orthorhombic La3Ir2Zn9 in Immm was studied in r²SCAN, where its DOS(EF) (with SOC) equals 0.56 per eV per atom and its cohesive energy Ec including the spin-orbit interaction equals 3.10 eV atom⁻¹.

orthorhombic AuZnBi in Cmcm was studied in r²SCAN+rVV10, where its DOS(EF) (with SOC) equals 0.29 per eV per atom.

Within r²SCAN, monoclinic Y3Mg7Ir4 in C2/m is found to have a DOS(EF) (with SOC) of 0.43 per eV per atom and a cohesive energy Ec including the spin-orbit interaction of 4.02 eV atom⁻¹.

Within r²SCAN, Ti2PdAu in P4/mmm is found to have a DOS(EF) (with SOC) of 0.80 per eV per atom.

Within r²SCAN, monoclinic Ti2TaRh3 in P2/m is found to have a DOS(EF) (with SOC) of 0.87 per eV per atom and a cohesive energy Ec including the spin-orbit interaction of 6.11 eV atom⁻¹.

tetragonal Ba2SrPd4Sn3 in P-4m2 was studied in r²SCAN, where its DOS(EF) (with SOC) equals 0.58 per eV per atom.

HfRu5Ga4 in P4/mmm was studied in r²SCAN, where its DOS(EF) (with SOC) equals 0.66 per eV per atom.

Within r²SCAN, Ta6W in R-3 is found to have a DOS(EF) (with SOC) of 1.07 per eV per atom and a cohesive energy Ec including the spin-orbit interaction of 7.55 eV atom⁻¹.

tetragonal Ca2AgZn3Sn4 in P-4m2 was studied in r²SCAN, where its DOS(EF) (with SOC) equals 0.25 per eV per atom.

Hf3ZrSi2 in Fmm2 was studied in r²SCAN, where its DOS(EF) (with SOC) equals 0.40 per eV per atom and its cohesive energy Ec including the spin-orbit interaction equals 6.29 eV atom⁻¹.

UFe2Zn20 in Fd-3m was studied in r²SCAN, where its DOS(EF) (with SOC) equals 0.32 per eV per atom.

Sc4Ni2PtZn in R-3m was studied in r²SCAN, where its DOS(EF) (with SOC) equals 0.58 per eV per atom and its cohesive energy Ec including the spin-orbit interaction equals 4.63 eV atom⁻¹.